First-principles data

Zr2NiSbP (space group P63/mmc) by v2-sregTM -> density of states within about 0.2 eV of the Fermi energy 0.624 states/eV per atom
Zr$_4$N$_3$ (space group Cmmm), in the unit cell of Ti$_4$N$_3$ by DFT-r2SCAN -> density of states within about 0.2 eV of the Fermi energy 0.374 states/eV per atom
cubic Mn$_3$Ga (space group Fm$\bar{3}$m) by HISS -> density of states within about 0.2 eV of the Fermi energy 0.278 states/eV per atom, spin polarisation in the vicinity of the Fermi level -6.51 %, maximum spin magnetic moment on a single atom 4.613 Bohr magnetons [experiment: Mn3Ga (D0_22, I4/mmm): ordered moment 3.29 μB (for Mn, 2b site, total magnitude, tilted 21 deg from c-axis, neutron diffraction)]
NbGe (space group Immm), +0.75% uniaxial strain along [100] by BEEF-vdW -> density of states within about 0.2 eV of the Fermi energy 0.299 states/eV per atom, average Fermi velocity 3.288 10⁵ m/s
MgZnPt$_6$ (space group Fm$\bar{3}$m), under biaxial strain of -2.4% in the (111) plane, other dimensions fixed by DFT-PBEsol -> density of states within about 0.2 eV of the Fermi energy 0.802 states/eV per atom, energy relative to the unstrained structure 31.57 meV/atom, mean in-plane stress σ$_∥$ (positive = tensile) -15.41 GPa
Ru, +3.38% [1$\bar{1}$00]/[0001] shear strain by DFT (LDA) -> density of states within about 0.2 eV of the Fermi energy 0.788 states/eV per atom, average Fermi velocity 6.644 10⁵ m/s, energy relative to the unstrained structure 10.15 meV/atom, τ 7.295 GPa
layered LiNiO$_2$ (space group R$\bar{3}$m), 4 GPa by DFT-r2SCAN -> density of states within about 0.2 eV of the Fermi energy 0.533 states/eV per atom, average Fermi velocity 1.827 10⁵ m/s, spin polarisation in the vicinity of the Fermi level 100 %, maximum spin magnetic moment on a single atom 0.933 Bohr magnetons
Au$_2$NiSn (space group R3m), +3.6% [1$\bar{1}$00]/[0001] shear strain by MS0 -> density of states within about 0.2 eV of the Fermi energy 0.554 states/eV per atom, average Fermi velocity 6.200 10⁵ m/s
Co$_3$AgCu$_4$ (space group Cm), +3.38% [100]/[010] shear strain by DFT-r2SCAN -> density of states within about 0.2 eV of the Fermi energy 0.497 states/eV per atom, spin polarisation in the vicinity of the Fermi level -43.71 %, maximum spin magnetic moment on a single atom 1.954 Bohr magnetons, energy relative to the unstrained structure 1.042 meV/atom, τ 0.847 GPa
HfZrNbN3 (space group P3m1), on the lattice of HfTiNbN3 by r2SCAN-L -> density of states within about 0.2 eV of the Fermi energy 0.323 states/eV per atom
W$_2$TiS$_2$Se$_4$ (space group P3m1), uniaxial strain ∥ [11$\bar{2}$0]: -2.4% by r2SCAN+rVV10 -> density of states within about 0.2 eV of the Fermi energy 0.244 states/eV per atom
IrAg2CuAl4 (space group P3m1), +1.5% biaxial strain in the (0001) plane, other dimensions held by DFT-PBEsol -> density of states within about 0.2 eV of the Fermi energy 0.237 states/eV per atom, energy relative to the unstrained structure 6.447 meV/atom, mean in-plane stress σ$_∥$ (positive = tensile) 4.496 GPa
VW$_2$Si$_6$ (space group Immm), 12 GPa by DFT-PBEsol -> density of states within about 0.2 eV of the Fermi energy 0.287 states/eV per atom
La$_2$Co$_2$Ge (space group R$\bar{3}$m) by DFT-PBEsol -> density of states within about 0.2 eV of the Fermi energy 1.137 states/eV per atom
Co$_2$NiAl (space group Fm$\bar{3}$m), uniaxial strain ∥ [111]: -0.8% by BEEF-vdW -> density of states within about 0.2 eV of the Fermi energy 0.813 states/eV per atom, average Fermi velocity 2.576 10⁵ m/s, spin polarisation in the vicinity of the Fermi level -41.19 %, maximum spin magnetic moment on a single atom 1.117 Bohr magnetons, energy relative to the unstrained structure 0.875 meV/atom, tension-positive uniaxial stress -2.869 GPa
AlNbRu$_2$Co$_2$ (space group Imm2) by DFT-PBEsol -> density of states within about 0.2 eV of the Fermi energy 1.002 states/eV per atom